DFT results

InP (F-43m), inclusion of four hexagonally stacked layers on (111), both faces together, repeated every 55 Å by HSE06 on r2SCAN geometries (remark: not checked against measurements; a shift away from the gap comes only from the repetition) -> calculated bandgap narrowing 0.000 eV, VBM shift relative to the perfect crystal 0.021 eV, conduction band minimum relative to that of the pristine bulk 0.021 eV
silicon carbide (F-43m), intrinsic-type stacking fault on the (111) plane, under 3% tensile strain along the plane's normal, counting the work against that constant stress, repeated every 52 Å by HSE06 on r2SCAN geometries (remark: not checked against measurements; a shift away from the gap comes only from the repetition; not converged with the faults' spacing) -> calculated bandgap narrowing 0.016 eV, VBM shift relative to the perfect crystal 0.050 eV, conduction band minimum relative to that of the pristine bulk 0.034 eV
germanium (Fd-3m), intrinsic-type stacking fault on the (111) plane, under 3% tensile strain along the plane's normal, counting the work against that constant stress, repeated every 47 Å by TASK on r2SCAN geometries (remark: not checked against measurements; a shift away from the gap comes only from the repetition) -> calculated bandgap narrowing 0.021 eV, VBM shift relative to the perfect crystal 0.027 eV, conduction band minimum relative to that of the pristine bulk 0.006 eV
AlN (P63mc), inversion domain boundary of Holt's type on (10-10), after sliding sideways from the ideal structure, repeated every 30 Å by TASK on r2SCAN geometries (remark: not checked against measurements) -> calculated bandgap narrowing 4.070 eV, VBM shift relative to the perfect crystal 2.979 eV, conduction band minimum relative to that of the pristine bulk -1.091 eV
gallium antimonide (F-43m), intrinsic-type stacking fault on the (111) plane, repeated every 50 Å by HSE06 on r2SCAN geometries (remark: a shift away from the gap comes only from the repetition) -> calculated bandgap narrowing 0.005 eV, VBM shift relative to the perfect crystal 0.016 eV, conduction band minimum relative to that of the pristine bulk 0.011 eV
cadmium telluride (F-43m), coherent (111) twin boundary, a rotation twin, under 2% compressive biaxial strain in the plane, repeated every 34 Å by TASK on r2SCAN geometries (remark: not checked against measurements; a shift away from the gap comes only from the repetition) -> calculated bandgap narrowing -0.003 eV, VBM shift relative to the perfect crystal 0.002 eV, conduction band minimum relative to that of the pristine bulk 0.005 eV
zinc sulphide (F-43m), extrinsic SF on (111), repeated every 50 Å by r2SCAN meta-GGA (remark: not checked against measurements; a shift away from the gap comes only from the repetition) -> calculated bandgap narrowing -0.007 eV, VBM shift relative to the perfect crystal 0.004 eV, conduction band minimum relative to that of the pristine bulk 0.010 eV
GaP (F-43m), antiphase boundary on (110), after sliding sideways from the ideal structure, under 2% tensile biaxial strain in the plane, repeated every 28 Å by r2SCAN meta-GGA (remark: not checked against measurements) -> calculated bandgap narrowing 0.510 eV, VBM shift relative to the perfect crystal 0.342 eV, conduction band minimum relative to that of the pristine bulk -0.168 eV
gallium(III) arsenide (F-43m), three-layer twin on (111), both faces together, repeated every 59 Å by r2SCAN meta-GGA (remark: not checked against measurements; a shift away from the gap comes only from the repetition) -> calculated bandgap narrowing 0.008 eV, VBM shift relative to the perfect crystal 0.017 eV, conduction band minimum relative to that of the pristine bulk 0.010 eV
boron nitride (F-43m), hexagonal stacking inclusion, four layers thick, on (111), both faces together, repeated every 52 Å by HSE06 on r2SCAN geometries (remark: not checked against measurements; a shift away from the gap comes only from the repetition) -> calculated bandgap narrowing 0.055 eV, VBM shift relative to the perfect crystal 0.088 eV, conduction band minimum relative to that of the pristine bulk 0.033 eV
ZnTe (F-43m), antiphase boundary on (110), after sliding sideways from the ideal structure, under 2% compressive biaxial strain in the plane, repeated every 31 Å by TASK on r2SCAN geometries (remark: not checked against measurements) -> calculated bandgap narrowing 1.686 eV, VBM shift relative to the perfect crystal 0.494 eV, conduction band minimum relative to that of the pristine bulk -1.192 eV
boron arsenide (F-43m), (110) antiphase boundary, after sliding sideways from the ideal structure, under 3% tensile strain along the plane's normal, counting the work against that constant stress, repeated every 32 Å by HSE06 on r2SCAN geometries (remark: not checked against measurements) -> calculated bandgap narrowing 0.077 eV, VBM shift relative to the perfect crystal 0.032 eV, conduction band minimum relative to that of the pristine bulk -0.045 eV, calculated energy gap Eg of the pristine crystal (no fault) 1.578 eV